Simulation summary

Measurements on LiAl (Fd-3m) find a formation enthalpy of -48.1 kJ/mol (298 K). When LiAl in P4/mmm is calculated with PET-OMat-S (machine-learned potential), the heat of formation is -0.11 eV per atom. We ran SevenNet-0 (machine-learned potential) on Y2Sc3InN6 in Cm and found that its heat of formation is -1.50 eV per atom. We ran MACE-MPA-0+D3(BJ) (machine-learned potential) on BiSbSe3 in R3m and found that its heat of formation is -0.38 eV per atom. When TlInClBr in P4mm is calculated with DFT-PBEsol, the heat of formation is -0.82 eV per atom. We ran DFT-PBEsol on NiAgCu2 in P-3m1 and found that its heat of formation is 0.13 eV per atom. When CoBi2FeO6 in C2/m is calculated with DFT-PBEsol, the heat of formation is -1.14 eV per atom. When LaFeB2 in P41 is calculated with DFT-PBE, the heat of formation is -0.12 eV per atom. We ran DFT (r2SCAN) on ordered PtGe0.25Si0.75 in P21 and found that its heat of formation is -0.63 eV per atom. We ran DFT-PBE on B4P3N in P-43m and found that its heat of formation is -0.28 eV per atom. We ran DFT-PBE on CaZrPt6B in P4mm (remark: doubtful: it includes the strain energy of another functional's geometry) and found that its heat of formation is -0.82 eV per atom. When SbNbS4 in Cmmm is calculated with SevenNet-0 (machine-learned potential), the heat of formation is -0.46 eV per atom. Experimentally, GeTe (R3m) has a formation enthalpy of -33.5 kJ/mol. When GeTe in P63/mmc is calculated with DFT-PBE, the heat of formation is -0.02 eV per atom. When SrB2CrO6 in P-1 is calculated with PBE+U, the heat of formation is -2.76 eV per atom. We ran DFT-PBEsol on GaAlSe3 in C2/m and found that its heat of formation is -0.65 eV per atom. Measurements on NbO2 (P42/mnm) find a formation enthalpy of -797 kJ/mol (rutile type). When rutile niobium dioxide is calculated with LAK (remark: doubtful: it includes the strain energy of another functional's geometry), the heat of formation is -2.85 eV per atom. When Ti2AgCu in P4mm is calculated with PET-MAD-S 1.6 (machine-learned potential), the heat of formation is -0.08 eV per atom.